{"formula": "MgMnO2", "sg": "C2/c", "xc": "r2SCAN+U", "atomic volume [A^3/atom]": 10.2}
{"formula": "Fe(OH)2Cl", "sg": "P-421m, No. 113", "xc": "r²SCAN", "crystallographic density Dx [g/cm³]": 2.63, "energy of cohesion [eV atom⁻¹]": 3.91}
{"formula": "LuWB4", "sg": "Cmmm, No. 65", "xc": "r²SCAN", "G [GPa]": 202, "tensile modulus [GPa]": 472}
{"formula": "KMnH3", "sg": "P63/mmc, No. 194", "xc": "r²SCAN", "total magnetic moment per atom [Bohr magnetons per atom]": 0.75}
{"formula": "CsAgF2", "sg": "P4/mmm, No. 123", "xc": "r²SCAN", "total magnetic moment per atom [Bohr magnetons per atom]": 0.00}
{"formula": "V2O5", "sg": "P21/m, No. 11", "xc": "r2SCAN+rVV10", "E_f [eV atom⁻¹]": -2.46, "lab value": "V2O5 (Pmmn): formation enthalpy = -370.6 kcal/mol, or -2.296 eV/atom (298.15 K)"}
{"formula": "Mn2Co3Ge", "sg": "Immm, No. 71", "xc": "r²SCAN", "maximum local magnetic moment [μ_B]": 3.14, "magnetic polarization J [T]": 1.52, "magnitude of the spin polarization at the Fermi level [%]": 97, "FM stabilisation energy against the most favourable competing order [meV per magnetic atom]": 38}
{"formula": "W3Te2Br2", "sg": "P-1, No. 2", "xc": "r2SCAN+D4", "crystallographic density Dx [g/cm³]": 8.99, "formation energy ΔEcp relative to the most competing phases [meV per atom]": 115}
{"formula": "BiCrO3", "sg": "Pna21, No. 33", "xc": "r2SCAN+U", "crystallographic density Dx [g/cm³]": 8.69, "formation energy ΔEcp relative to the most competing phases [meV per atom]": 20, "lab value": "BiCrO3 (perovskite, C2/c): density = 8.715 g/cm³ (from unit-cell volume)"}
{"formula": "KTl2PdCl5", "sg": "Imm2, No. 44", "xc": "r2SCAN+rVV10", "atomic volume [A^3/atom]": 28.1}
{"formula": "Ba2EuBiO6", "sg": "R-3, No. 148", "xc": "r2SCAN+rVV10", "atomic volume [A^3/atom]": 16.1}
{"formula": "Rb2LuInBr6", "sg": "Pc", "xc": "r2SCAN+rVV10", "atomic volume [A^3/atom]": 35.9}